Mn substituting for Ni at the Σ3 (111)[1-10] symmetric tilt grain boundary in CsCl-type NiAl, 3.52 solute atoms per nm² / r2SCAN / shortest Mn-Al contact 2.55 angstrom / shortest Mn-Ni contact 2.68 angstrom / net Bader charge of the Mn solute atom -0.29 e / normal expansion relative to the clean grain boundary 0.07 angstrom / magnetic moment at the Mn solute site 3.22 μ_B
Ga1 In1 O4 Zn1 (space group No. 10), W on the In site, with its cations ordered, in its lowest form at each charge / r2SCAN (remark: a doubtful state; its two charges lie on unlike sites or axes; not checked against measurements) / triple donor level (2+/3+) above Ev 1.21 eV / pressure coefficient of ε(+3/+2) − EV -44 meV/GPa / pressure coefficient of the depth of the (+3/+2) charge transition level below the conduction band edge 64 meV/GPa
Si-O bond breaking by F⁻(aq) in SiO₂ modeled as a Si(OH)₃-OSiH₃ cluster, 4 further explicit waters, etchant at 1 mol/L, associative path / ωB97M-V/SMD//B3LYP-D4 (remark: this method missed its lab check; the change with temperature is unreliable) / effective activation Gibbs energy at 80 °C (maximum rise above the lowest preceding minimum, reactants included) 67.8 kJ/mol / log10 of the pseudo-first-order Eyring rate constant per bond in s⁻¹ at 80 °C and 1 mol/L etchant 2.8
free-standing graphene with a divacancy whose 4 rim atoms are replaced by O, in a periodic sheet of 70 atoms / r2SCAN+rVV10 / work function 3.96 eV
surface reaction SiI(ads) → I(ads) + Si(ads) on Mo(321) / r2SCAN+rVV10//rev-vdW-DF2 (remark: the same calculation in rev-vdW-DF2 missed its lab check; the saddle is mainly another motion than the bond's breaking) / energy barrier for the surface reaction from the adsorbed initial state 0.10 eV
(111) intrinsic stacking fault in a zinc-blende Zn₀.₈₃₃Be₀.₁₆₇Se random alloy, without segregation / r2SCAN (remark: this method missed its lab check) / stacking fault energy (SFE) 21.0 mJ/m²
amorphous 2:2:1 indium-gallium-zinc oxide, O atom (bonded to 1 In, 1 Ga and 2 Zn; 3.64 Å from the defect) at interstitial H (charge -1; as H on metal; nearest metals Zn at 1.9 Å, In at 1.9 Å, In at 2.1 Å, In at 3.2 Å and In at 3.3 Å) / HSE06 on r2SCAN geometries (remark: such values missed their lab check; a learned potential made the glass; usually not the lowest form at this charge) / ¹⁷O QCC (C_Q) 4.49 MHz
CaHfO₃ perovskite, stress-free, space group Pnma / r2SCAN+rVV10 (remark: not checked against measurements) / mean bond distance around Ca 2.443 angstrom / d_min of Ca bonds 2.317 angstrom / effective number of neighbours coordinating calcium 6.4 / maximum atomic displacement of Ca relative to its ideal position 0.30 angstrom / mean bond distance around Hf 2.079 angstrom / d_min of Hf bonds 2.076 angstrom
N4 Si3 (space group No. 176), β-Si3N4-type structure, in uniaxial strain normal to (0001), lateral lattice held / HSE06 on r2SCAN geometries (remark: not checked against measurements) / ideal strength under uniaxial strain (estimated at the r2SCAN peak strain) 65.6 GPa
rutile TaO₂ (space group No. 136), r2SCAN structure / PBEsol + Boltzmann transport with a constant mean free path (remark: not checked against measurements; the lattice has imaginary phonons at 295 K in one or more functionals) / Δρ⊥/ρ0 (orbital, averaged over three axes, Bλ = 100 T·nm) 0.17 % / Δρ⊥/ρ0 (orbital, averaged over three axes, Bλ = 1000 T·nm) 11 % / three-axis-averaged longitudinal orbital magnetoresistance at Bλ = 100 T·nm 0.13 % / three-axis-averaged longitudinal orbital magnetoresistance at Bλ = 1000 T·nm 7.2 %
Al2 Y1 (space group No. 227), Al vacancy / r2SCAN / relaxation volume in a 192-site supercell -2.2 Å^3 / shortest vacancy–Al distance 2.75 angstrom
monoclinic HfO2 (space group P21/c), Sr on Hf's site next to interstitial H, net spin 1 μB at charge 0 and 0 μB at charge -1 / r2SCAN (remark: one charge is never the lowest (negative U); the host also self-traps holes; from an extrapolated curve; such barriers missed their lab check, and real ones can be far lower) / classical barrier for hole capture at charge state -1 (configuration-coordinate diagram) 0.12 eV / Marcus barrier for hole capture in charge state -1 0.16 eV